DFT results

Within detailed balance with unit sticking on r²SCAN+rVV10//rev-vdW-DF2, N2H4 adsorbed on the Ni(111) surface (remark: the same calculation in rev-vdW-DF2 missed its lab check on binding energies) is found to have a log10 of the desorption rate constant in s⁻¹ (200 °C) of 2.3, a log10 of the desorption rate constant in s⁻¹ (300 °C) of 4.8 and a log10 of the desorption rate constant in s⁻¹ (400 °C) of 6.6.

Within PBEsol on rescaled r²SCAN geometries, a freestanding 0.75-nm-diameter nanowire oriented along the [111] direction of Ta (Im-3m) (7-atom repeat unit, axial transport at 300 K) (remark: not checked against measurements; functionals differ widely on its moments) is found to have a ballistic conductance of 8.89 G₀, a ballistic conductance per cross-sectional area of 1.58 ×10¹⁵ S/m², a ratio to the bulk's ballistic conductance per area of 0.879 and a ratio to the bulk's conductivity (at the same constant relaxation time) of 0.698.

Interstitial H next to interstitial O in β-Si3N4 (P63/m) (net spin 1 μB at charge 0 and 0 μB at charge -1, in a metastable form at charge 0) was studied in HSE06 (remark: one charge is never the lowest (negative U)), where its transition level above valence band (0/-1) equals 1.10 eV and its transition level below conduction band (0/-1) equals 4.67 eV.

AlN in the flat-layer P6_3/mmc-type hexagonal structure (planarity imposed), with Ca on 12.5% and Zr on 12.5% of cation sites (zero external stress, random alloy modelled by one Al36Ca6Zr6N48 SQS) was studied in PBEsol (remark: not checked against measurements), where its lattice constant a equals 3.437 Å and its lattice constant c equals 4.352 Å.

The H-vacancy pair (H_i–Vac_Al) in AlN (charge 0, Cs symmetry, local vibrational mode: the 2nd highest of 3, a bend or wag of H across its bond to N) was studied in r2SCAN (remark: the ground state's spin is unsure), where its isotope shift of the harmonic wavenumber (¹⁵N in place of ¹⁴N at an N 1.03 Å from the defect's H) equals -3.3 cm-1.

Within DD-RSH-CAM, O on Te's site in alpha-GeTe (R3m) (remark: this charge state isn't settled) is found to have a distance from the O atom to its nearest neighbour, Ge (charge 0) of 1.83 Å, a displacement of the O atom from the lattice site (charge 0) of 0.86 Å, a distance from the O atom to its nearest neighbour, Ge (charge -2) of 1.86 Å and a displacement of the O atom from the lattice site (charge -2) of 1.18 Å.

Within PBEsol, a coherent, periodic (001) multilayer of perovskite-phase SrTiO3 and SrHfO3 (1 and 1 cation planes in turn, stress-free, space group Pc, pseudocubic axes a ≤ b) (remark: not checked against measurements; its symmetry isn't settled) is found to have a lattice constant a of 3.988 Å, a lattice constant b of 3.988 Å, a lattice constant c of 3.989 Å, a volume per formula unit of 63.46 Å³, a mean bond angle at the anions that join octahedra of 162.9 degrees and a largest deviation of a cell angle from 90° of 0.1 degrees.

Within LDA on r²SCAN geometries, 1/6[11-2](111) slip in SiC (F-43m) (glide set, ε⊥ = +3% (tension positive), work against the corresponding fixed normal stress included) (remark: not checked against measurements) is found to have a unstable stacking fault energy (relaxed only along the normal) of 2784 mJ/m² and a fault energy after the whole slip (relaxed only along the normal) of -25.6 mJ/m².

CsCl-type YTl (Pm-3m) (r2SCAN structure) was studied in PBEsol, where its product ρλ of resistivity and mean free path (constant mean free path) equals 18.6 ×10⁻¹⁶ Ω m².

Within r²SCAN+rVV10, polar Pca2₁ ZrO2 containing Al on 6.25% of cation sites together with compensating O-site vacancies on 1.56% of O sites (0% biaxially strained (111) film, disorder represented by a single Zr30Al2O63 SQS, concerted polarization flip, polar and spacer layers exchanging roles) (remark: not checked against measurements) is found to have a switching barrier of 26.8 meV per formula unit, an energy of the reversed state relative to the start, with the dopants left in place of 21.5 meV per formula unit, a spontaneous polarization (half the charge switched along c) of 38.9 μC/cm² and a spontaneous polarization (normal to the film) of 22.7 μC/cm².

The reaction Al* + 3 F* + 3 HCOOH(g) → Al vacancy + Al(HCOO)3(g) + 3 HF(g) at a top Al atom (originally bonded to 3 F and 3 O) on fluorinated α-Al2O3(0001), with 10.2 F per nm² (in a rebuilt form of the surface, 1.37 nm² cell) was studied in ωB97M-V//r²SCAN+rVV10 (remark: r2SCAN+rVV10 missed its lab check on which materials etch; the starting site has a lower form; the surface has many rebuilt forms, and lower ones may exist), where its overall reaction energy per atom removed equals 4.39 eV.

GaMe3 adsorbed on bare rutile SnO2(110) (coverage 0.78 per nm², reacted: split into GaC2H6 (on O) and CH3 (on O), 1 Ga-C bond opened) was studied in RPBE-D3//r²SCAN+rVV10 (remark: not checked against measurements; electrons probably enter the slab's conduction band, so it's sensitive to the cell and method; depends on the slab's thickness; other products may be lower), where its reactive adsorption energy from the gas (negative if exothermic) equals -3.02 eV.

Within r2SCAN, the Σ5 (210)[001] symmetric tilt grain boundary in rutile TiO2 (remark: not checked against measurements; may depend on the cell's size; a lower structure may exist) is found to have a work of separation of 1.20 J/m².

an isolated neutral Ar–Ar atom pair (lowest electronic state found, relative to the separated-atom limit) was studied in scalar-relativistic ωB97M-V (remark: the same calculation in r2SCAN missed its lab check on noble gases' repulsion below 80 eV), where its interaction energy (0.45 Å apart) equals 1033.8 eV, its interaction energy (0.5 Å apart) equals 783.6 eV, its interaction energy (0.6 Å apart) equals 484.5 eV, its interaction energy (0.7 Å apart) equals 323.1 eV, its interaction energy (0.8 Å apart) equals 216.9 eV and its interaction energy (0.9 Å apart) equals 143.7 eV.

scandium replacing gallium paired with oxygen replacing nitrogen at the 180-degree domain wall on (21-30) in wurtzite GaN (stepped IDB* (a kink each 2½ cells), propagating through movement of those kinks, net defect charge +1, defect coordinates (0.333, 0.667, 0) and (0.333, 0.667, -0.5) referred to the cell of the nonpolar parent phase, one defect in each 87 Å² of wall) was studied in PBEsol on r²SCAN+rVV10 geometries (remark: not checked against measurements; uncorrected for its images' field, which can attract the wall), where its barrier for the wall to step through the defect (easier direction) equals 0.685 eV, its barrier for the wall to step through the defect (harder direction) equals 0.840 eV, its highest overall climb for the wall to pass the defect (easier direction) equals 1.240 eV and its highest overall climb for the wall to pass the defect (harder direction) equals 1.485 eV.

Within r2SCAN, interstitial O in a stack of amorphous Al2O3 sandwiched between TiN(001) electrodes (at a depth of 2.5 Å into the electrode from interface 1, 8.6×10¹³ cm⁻²) (remark: one site in one model; the defect moves or rebonds away from this site; includes a wider rearrangement of the stack; only its sign was checked against measurements) is found to have a shift of the electron barrier (positive if the effective work function rises) of -0.09 eV.